Computed values

Tl4PdI6 (space group P4/mnc) by r²SCAN+rVV10 -> theoretical band gap 0.59 eV